the Co_Al substitutional defect at the coincidence interface between IrAl(110) and O-terminated SiO2(0001) (α-quartz) (most compressed Al site, solute density 1/1.27 nm⁻², coincidence cell 10:6, twist 0°, ε(SiO2) = 1.4%, -0.6%) was studied in DFT-r2SCAN (remark: not checked against measurements; an idealized interface, with no sites tried inside the SiO2; the partner has distorted; the host has moments that may be an artifact), where its ΔE_seg from a substitutional site in bulk IrAl (negative = attractive) equals 1.71 eV. zinc atom replacing iridium at the Σ3 [1-10](111) symmetric tilt grain boundary in IrAl of CsCl type (Γ = 1/0.62 atoms/nm²) was studied in DFT-PBEsol (remark: not checked against measurements), where its lowest segregation energy, referenced to a substitutional site in bulk IrAl (negative values favour segregation) equals -1.16 eV.